CsV2OS2 (P4/mmm)
functional: DFT-r2SCAN
reflectivity for light of wavelength 450 nm: 29 %
reflectivity for light of wavelength 550 nm: 26 %
reflectivity for light of wavelength 633 nm: 23 %
reflectivity for light of wavelength 650 nm: 22 %

Sb3As2 (R-3m, rhombohedral)
functional: r2SCAN+rVV10
reflectivity for light of wavelength 450 nm: 92 %
reflectivity for light of wavelength 550 nm: 93 %
reflectivity for light of wavelength 633 nm: 93 %
reflectivity for light of wavelength 650 nm: 93 %

A15 Mo3Sn (Pm-3n, cubic)
functional: DFT-r2SCAN
reflectivity for light of wavelength 450 nm: 60 %
reflectivity for light of wavelength 550 nm: 62 %
reflectivity for light of wavelength 633 nm: 58 %
reflectivity for light of wavelength 650 nm: 58 %

rock-salt ScP (Fm-3m)
functional: DFT-r2SCAN
reflectivity for light of wavelength 450 nm: 39 %
reflectivity for light of wavelength 550 nm: 41 %
reflectivity for light of wavelength 633 nm: 42 %
reflectivity for light of wavelength 650 nm: 42 %

TiCoIrGa (F-43m, cubic)
functional: DFT-r2SCAN
reflectivity for light of wavelength 450 nm: 52 %
reflectivity for light of wavelength 550 nm: 47 %
reflectivity for light of wavelength 633 nm: 44 %
reflectivity for light of wavelength 650 nm: 44 %

Pt2CuGe (P4/mmm, tetragonal)
functional: DFT-r2SCAN
reflectivity for light of wavelength 450 nm: 56 %
reflectivity for light of wavelength 550 nm: 50 %
reflectivity for light of wavelength 633 nm: 51 %
reflectivity for light of wavelength 650 nm: 51 %

Ca3NiPt8 (R-3m, rhombohedral)
functional: DFT-r2SCAN
reflectivity for light of wavelength 450 nm: 53 %
reflectivity for light of wavelength 550 nm: 62 %
reflectivity for light of wavelength 633 nm: 65 %
reflectivity for light of wavelength 650 nm: 65 %

MgPtZn2 (I4/mmm, tetragonal)
functional: DFT-r2SCAN
reflectivity for light of wavelength 450 nm: 56 %
reflectivity for light of wavelength 550 nm: 57 %
reflectivity for light of wavelength 633 nm: 57 %
reflectivity for light of wavelength 650 nm: 55 %

Zr2As (Pnma)
functional: DFT-r2SCAN
reflectivity for light of wavelength 450 nm: 45 %
reflectivity for light of wavelength 550 nm: 48 %
reflectivity for light of wavelength 633 nm: 52 %
reflectivity for light of wavelength 650 nm: 52 %

Y2Rh2Pd (P4/mbm, tetragonal)
functional: DFT-r2SCAN
reflectivity for light of wavelength 450 nm: 58 %
reflectivity for light of wavelength 550 nm: 57 %
reflectivity for light of wavelength 633 nm: 59 %
reflectivity for light of wavelength 650 nm: 59 %

Y2Cu2Zn (P4/mbm)
functional: DFT-r2SCAN
reflectivity for light of wavelength 450 nm: 42 %
reflectivity for light of wavelength 550 nm: 49 %
reflectivity for light of wavelength 633 nm: 63 %
reflectivity for light of wavelength 650 nm: 66 %

CaIr3Sn7 (R-3c, rhombohedral)
functional: DFT-r2SCAN
reflectivity for light of wavelength 450 nm: 51 %
reflectivity for light of wavelength 550 nm: 49 %
reflectivity for light of wavelength 633 nm: 53 %
reflectivity for light of wavelength 650 nm: 53 %

Hf3Zr (Imm2)
functional: DFT-r2SCAN
reflectivity for light of wavelength 450 nm: 57 %
reflectivity for light of wavelength 550 nm: 61 %
reflectivity for light of wavelength 633 nm: 56 %
reflectivity for light of wavelength 650 nm: 55 %

MgPd6Pt (P4/mmm)
functional: DFT-r2SCAN
reflectivity for light of wavelength 450 nm: 61 %
reflectivity for light of wavelength 550 nm: 65 %
reflectivity for light of wavelength 633 nm: 69 %
reflectivity for light of wavelength 650 nm: 70 %

CrFe2PtN (P4/mmm, tetragonal)
functional: DFT-r2SCAN
reflectivity for light of wavelength 450 nm: 49 %
reflectivity for light of wavelength 550 nm: 56 %
reflectivity for light of wavelength 633 nm: 59 %
reflectivity for light of wavelength 650 nm: 60 %

YAg7Zn5 (Imm2)
functional: DFT-r2SCAN
reflectivity for light of wavelength 450 nm: 64 %
reflectivity for light of wavelength 550 nm: 75 %
reflectivity for light of wavelength 633 nm: 78 %
reflectivity for light of wavelength 650 nm: 78 %